Computed values

| compound | space group | system | functional | remark | result |
|---|---|---|---|---|---|
| Br1 Fe1 Mn1 P1 | Pmm2, orthorhombic | atomically thin sheet, 4 layers | DFT-LDA | - | calculated VBM–CBM gap 0.00 eV |
| Br3 P1 Sc2 | P4/mmm, tetragonal | point defect Br_i^0, 24-atom cell, from the pure elements | MACE-MPA-0 (machine-learned potential) | - | defect formation energy 0.12 eV |
| Al3 Ga1 N3 P1(11-20) slab | P3m1, trigonal | 6.6 Å film | PET-OMAD-S (machine-learned potential) | - | surface energy σ 1.10 J/m2 |
| As2 Ga3 P1(100) slab | Imm2, orthorhombic | 4.0 Å film | DFT (PBE) | - | surface energy σ 0.47 J/m2 |
| Zr4Al3 intermetallic | Cmmm, orthorhombic | - | DFT-LDA | - | DOS within ~0.4 eV of E_F 0.592 states/eV per atom |
| Ga3 In1 Se3 Te1 | P3m1, trigonal | point defect Te_In^0, under -0.75% of biaxial strain in the (0001) plane (on the ordered crystal's own axes), 32-atom cell, from the pure elements | DFT-LDA | doubtful: it includes the strain energy of another functional's geometry | defect formation energy 2.21 eV |
| MgZnSSe | P3m1 | (11-20) surface, 8.1 Å film | HSEsol | - | calculated E_g (direct) 3.538 eV |
| Ge1 In2 O7 Si1 | Cm, monoclinic | - | HSE06@PBE | - | calculated VBM–CBM gap 3.95 eV |